{"formula": "LaIrBr", "sg": "P-3m1", "xc": "r2SCAN+rVV10", "enthalpy of formation [eV/atom]": -1.46}
{"formula": "TaCrMnGa", "sg": "F-43m", "xc": "r²SCAN", "electronic density of states N(EF) with SO coupling [per eV per atom]": 0.03}
{"formula": "CsLiGd2S4", "sg": "Cmcm", "xc": "r2SCAN+rVV10", "c-axis hole mass mh,c [mₑ]": 0.93, "a-axis hole effective mass [mₑ]": 2.0, "mh* (∥ b) [mₑ]": 4.0}
{"formula": "LaBi2Cu2O4S2", "sg": "I4/mmm", "xc": "r2SCAN+rVV10", "number of electrons in occupied 3p states per S atom": 4.9, "S 3p-band center vs. EF (occupied states) [eV]": -3.44}
{"formula": "Ba2YInS5", "sg": "Cmc21", "xc": "r2SCAN+rVV10", "electron band mass [mₑ]": 0.35}
{"formula": "WFeNi2", "sg": "I4/mmm", "xc": "r²SCAN", "Js [T]": 0.42, "spin polarization of the density of states at the Fermi level [%]": -41}
{"formula": "CePdGeH", "sg": "P4/nmm", "xc": "r²SCAN", "shortest Ce–H distance [Å]": 2.43, "shortest Pd–Ge distance [Å]": 2.54}
{"formula": "Ba2MgAg6Zn", "sg": "C2/m", "xc": "r²SCAN", "Bader volume averaged over Ba sites [Å³]": 30.6, "Bader volume averaged over Mg sites [Å³]": 9.2, "Bader volume averaged over Ag sites [Å³]": 28.5, "Bader volume averaged over Zn sites [Å³]": 19.5}
{"formula": "Tb2Pd2Sn", "sg": "P4/mbm", "xc": "r²SCAN", "reflectance at a wavelength of 450 nm [%]": 46, "reflectance at a wavelength of 550 nm [%]": 47, "reflectance at a wavelength of 633 nm [%]": 50, "reflectance at a wavelength of 650 nm [%]": 50}
{"formula": "Cu2Ag5", "sg": "I4/mmm", "xc": "r²SCAN", "density of states at the Fermi energy [per eV per atom]": 0.27}
{"formula": "Na3EuTi2Nb2O12", "sg": "P1", "xc": "r²SCAN", "shortest Ti–O distance [Å]": 1.82, "shortest Nb–O distance [Å]": 1.85, "shortest Na–O distance [Å]": 2.30, "shortest Eu–O distance [Å]": 2.33}
{"formula": "Au6ZnGa", "sg": "P-1", "xc": "r²SCAN", "interband contribution to ε2 at 0.5 eV": 79, "interband contribution to ε2 at 0.75 eV": 68, "interband contribution to ε2 at 1 eV": 52, "interband contribution to ε2 at 1.25 eV": 42, "interband contribution to ε2 at 1.5 eV": 30, "interband contribution to ε2 at 2 eV": 15}